{"formula": "orthorhombic SbAsTe3", "sg": "Pnma", "case": "Te-site Cl (next to 1 As and 2 Sb), 1 in 24", "xc": "vdW-DF", "remark": "doubtful: it includes the strain energy of another functional's geometry", "substitution energy [eV]": -0.93}
{"formula": "tetragonal PdZrAs2", "sg": "P4/nmm", "xc": "PET-OMAD-S (machine-learned potential)", "bulk modulus [GPa]": 131}
{"formula": "trigonal NiPt", "sg": "P3m1", "case": "(11-20) slab, 6.7 Å film", "measured": "bulk Pt0.5Ni0.5 (alloy, disordered fcc, Fm-3m): band gap = 0 eV (a metal, no gap)", "xc": "r²SCAN", "calculated band gap [eV]": 0.00}
{"formula": "monoclinic CdHg2Se2Te", "sg": "Cm", "case": "Te-site Br, 1 in 6", "xc": "HSE", "remark": "doubtful", "substitution energy [eV]": 0.03}
{"formula": "ScAg5O9", "sg": "P1", "case": "close pair", "xc": "BEEF-vdW", "remark": "doubtful: it includes the strain energy of another functional's geometry", "interaction energy of the pair (negative for attraction) [eV]": -0.200}
{"formula": "rhombohedral SrGe2P2", "sg": "R-3m", "xc": "rVV10", "volume [Å³ per atom]": 23.4}
{"formula": "monoclinic La3Pt2Ge4", "sg": "C2/m", "xc": "PET-OMat-S (machine-learned potential)", "shear modulus (Hill average) [GPa]": 38.90, "Young's modulus (Hill average) [GPa]": 100.7, "Poisson's ratio (Hill average)": 0.294}
{"formula": "tetragonal MgMo4Ir5", "sg": "P4/mmm", "case": "(110) slab, 7.8 Å film", "xc": "HISS", "work function [eV]": 4.75}
{"formula": "Ba2LaAcO4I2", "sg": "Amm2", "xc": "r²SCAN", "remark": "doubtful", "hole mass (harmonic mean over directions) [m_e]": 2.073}
{"formula": "orthorhombic NbRhAs2", "sg": "Pnma", "xc": "r²SCAN+SOC", "volume [Å³ per atom]": 16.3}
{"formula": "hexagonal Y2SnN", "sg": "P63/mmc", "xc": "PET-OMat-S (machine-learned potential)", "formation energy [eV per atom]": -1.22}
{"formula": "BaSrIn", "case": "(110)-cut slab, about 14 Å thick, with La for the outermost Ba", "xc": "r²SCAN", "work function [eV]": 2.99}
{"formula": "monoclinic La3Zn8In3", "sg": "C2/m", "case": "neutral interstitial O atom, 28-atom cell", "xc": "r²SCAN+D3(BJ)", "density of states within about 0.4 eV of the Fermi level [states/eV per atom]": 0.421}
{"formula": "monoclinic Be2Zn2TeSe3", "sg": "Pm", "xc": "PET-MAD-S 1.6+D3(BJ) (machine-learned potential)", "volume [Å³ per atom]": 20.8}
{"formula": "AcOH", "sg": "R-3m", "case": "N substituting for O, 1 in 8", "xc": "r²SCAN+rVV10", "net spin moment of the cell [μB]": 1}
{"formula": "orthorhombic Y2ScAu", "sg": "Imm2", "case": "(010) slab, 5.1 Å film", "xc": "LDA", "calculated band gap [eV]": 0.00}
{"formula": "tetragonal RuRh2Pt", "sg": "I4/mmm", "case": "(100) slab, 5.7 Å film", "xc": "HISS+SOC", "density of states within about 0.2 eV of the Fermi level [states/eV per atom]": 0.801}
{"formula": "rock-salt PbSe", "sg": "Fm-3m", "case": "Pd substituting for Pb, 1 in 16", "xc": "GGA-PBEsol", "remark": "doubtful", "substitution energy [eV]": 1.81}
{"formula": "monoclinic Sr2VPO7", "sg": "Cm", "case": "Sr-site La, 1 in 6", "xc": "DD-r²SCANH", "calculated gap between filled and empty levels [eV]": 3.032, "net spin moment of the cell [μB]": 1, "largest spin moment on one atom [μB]": 0.772}
{"formula": "monoclinic Al4Zr2C5", "sg": "C2/m", "case": "C-site Br (next to 6 Zr), 1 in 15", "xc": "WC", "density of states within about 0.4 eV of the Fermi level [states/eV per atom]": 0.188}
{"formula": "hexagonal La3FeGa3Ge2", "sg": "P-62m", "case": "(10-10) slab, 6.2 Å film", "xc": "r²SCAN", "mean distance to the nearest neighbour [Å]": 2.653, "distance between the film's outermost nuclei [Å]": 4.845, "shortest distance between two atoms [Å]": 2.503}
{"formula": "Nb5Al3", "sg": "I4/mcm", "case": "(101) surface, 9.1 Å film", "xc": "GGA-PBEsol", "work function [eV]": 4.23}
{"formula": "tetragonal BeHgS2", "sg": "I-42d", "case": "(110) slab, 5.8 Å film", "xc": "HSE", "surface energy [J/m²]": 0.37}
{"formula": "Ba3NiRu2Ir3Sb6", "sg": "F222", "xc": "PET-OMat-S (machine-learned potential)", "elastic Debye temperature [K]": 188.3}